Within PET-MAD-S 1.6+D3(BJ) (machine-learned potential), Li3LaSb2 (P-3m1) is found to have a volume of 22.4 Å³ per atom.